First-principles data

r2SCAN+rVV10 predicts that a shorted MFM capacitor with a Pca21 Hf0.5Zr0.5O2(001) ferroelectric layer and SrVO3(001) electrodes (SrO termination) (8 cation planes thick, ordered alloy, cubic perovskite SrVO3 strained to fit the film, abrupt single-domain model, polarization counted from cubic fluorite, at the interface that the polarization points toward) (remark: not checked against measurements; the electrode is strained by up to 6.8%) has a N_contacts/A for O(film)–Sr(electrode) of 7.6 per nm², a minimum distance between O in the film and Sr in the electrode of 2.46 Å, a mean separation of film O and electrode Sr atoms in contact across the interface of 2.46 Å, a N_contacts/A for Zr(film)–Sr(electrode) of 15.1 per nm², a minimum distance between Zr in the film and Sr in the electrode of 3.55 Å and a mean separation of film Zr and electrode Sr atoms in contact across the interface of 3.65 Å.